First-principles data

cubic In2O3, In-site vacancy, spin-1 defect with charge +1, at the indium site surrounded by 6 oxygen atoms at an average of 2.19 Å, symmetry close to C1 / r2SCAN on HSE06 geometries (remark: a lower, rearranged state exists; the state is in doubt) / spin population summed over all In atoms -0.03 electrons / spin population summed over all O atoms 2.03 electrons
Si, In on a lattice site, net charge 0, electron spin 1/2, roughly Cs local symmetry / DD-PBE0 on HSE06 geometries (remark: the cell is far too small for this state) / spin population summed over all In atoms 0.06 electrons / spin population summed over all Si atoms 0.94 electrons